{"formula": "α-cristobalite SiO2(101) slab bearing 4.9 single silanols (≡Si-OH) per square nanometer of surface", "case": "band of the antisymmetric Hf-O stretch of OH bonded to Hf (mixed with the bend of OH bonded to Hf; one mode per cell) at the reacting site before the step O-Hf(C5H5)(OH)2* + H2O → O-Hf(OH)3* + CpH (earlier: HfCp(NMe2)3 binds at O-H and loses NMe2 as HNMe2, then H2O replaces the grafted group's NMe2 with OH, releasing HNMe2 (twice)), A_cell = 1.6 nm²", "xc": "PBEsol", "d_avg of the bonds involved in the stretching mode [Å]": 1.977}
{"formula": "amorphous HfO2 with 6.7 OH/nm²", "case": "band of the Hf-O stretch of OH bonded to two Hf (one mode per cell) at the reacting site after the step O-H* + HfCl4 → O-HfCl3* + HCl, A_cell = 1.2 nm²", "xc": "PBEsol", "remark": "one small patch, and a learned potential made the glass; the product may have lower forms", "d_avg of the bonds involved in the stretching mode [Å]": 2.097}
{"formula": "Si(110) slab with H atoms on the remaining surface sites", "case": "band of the symmetric C-H stretch of CH3 bonded to Si (one mode per cell) at the reacting site after the step SiH3CH3(g) → SiH3* + CH3* (at two bonded surface atoms (bare Si and bare Si)), A_cell = 1.3 nm²", "xc": "rev-vdW-DF2", "remark": "the product may have lower forms", "d_avg of the bonds involved in the stretching mode [Å]": 1.102}
{"formula": "amorphous InGaZnO4 with 6.9 OH per nm²", "case": "band of the O-H stretch of hydrogen-bonded OH bonded to In and Zn (mixed with the O-H stretch of hydrogen-bonded OH bonded to two Zn; one mode per cell) at the reacting site before the step O-H* + O-SiH2(NEt2)* → (O)2SiH2* + HNEt2 (earlier: SiH2(NEt2)2 binds at O-H and loses NEt2 as HNEt2), 1.2 nm² cell", "xc": "r2SCAN+rVV10", "remark": "one small patch, and a learned potential made the glass", "d_avg of the bonds involved in the stretching mode [Å]": 0.970, "Cartesian IFC between the bonded atoms in the bond direction [eV/Å²]": 46.2, "assigned motion's contribution to the vibrational band [%]": 55, "HB length (H...O) [Å]": 2.05}
{"formula": "hydroxylated α-Al2O3(0001), with 15.3 bridging OH per nm²", "case": "band of the symmetric N-C stretch of CH3 bonded to N (mixed with the bend of OH bonded to two Al; rock of CH3 bonded to N; one mode per cell) at the reacting site after the step O-H* + SiMe2(NMe2)2 → O-SiMe2(NMe2)* + HNMe2, 1.4 nm² cell", "xc": "PBEsol", "remark": "the product may have lower forms", "d_avg of the bonds involved in the stretching mode [Å]": 1.453}
{"formula": "β-Si3N4(0001) with 6.0 NH2 and 6.0 NH per nm²", "case": "band of the Si-N stretch of NH2 bonded to Si (3 modes per cell) at the reacting site before the step N-H* + Mo(NtBu)2(NMe2)2 → N-Mo(NtBu)2(NMe2)* + HNMe2, 1.5 nm² cell", "xc": "PBEsol", "d_avg of the bonds involved in the stretching mode [Å]": 1.732}
{"formula": "bare Mo(110)", "case": "band of the antisymmetric C-H stretch of CH3 bonded to N (2 modes per cell) at the reacting site before the step NMe2* → NMe* + CH3* (earlier: NMe2 is adsorbed alone), 1.1 nm² cell", "xc": "PBEsol", "d_avg of the bonds involved in the stretching mode [Å]": 1.109}